Simulation summary

When an α-In2Se3-type monolayer of Ga2Se3 at the transition state of uniform polarization reversal (the polar form is taken with its fourfold metal below and sixfold above, doped by two symmetric gates, carriers at 300 K, atoms held fixed) is calculated with r2SCAN+rVV10 (remark: not checked against measurements), the electronic free energy relative to its polar form with 10×10¹³ holes per cm² is -24.79 meV per 5-atom cell, the electronic free energy relative to its polar form with 3×10¹³ holes per cm² is 19.22 meV per 5-atom cell, the electronic free energy relative to its polar form with 1×10¹³ holes per cm² is 34.44 meV per 5-atom cell, the electronic free energy relative to its polar form with no carriers is 42.47 meV per 5-atom cell, the electronic free energy relative to its polar form with 1×10¹³ electrons per cm² is 45.65 meV per 5-atom cell and the electronic free energy relative to its polar form with 3×10¹³ electrons per cm² is 52.01 meV per 5-atom cell.